Simulation summary

crystal  case  method  remark  barrier to permeation (highest point of the easiest path through the glass, relative to the free gas, median over 5 cells) [eV]
amorphous InGaZnO4  one H2 molecule  r2SCAN on r2SCAN+rVV10 geometries  not checked against measurements; a learned potential made the glass; for the intact gas, which may also react with the glass; in some cells a lower path may be missing, or the gas reacts beyond the saddle  1.86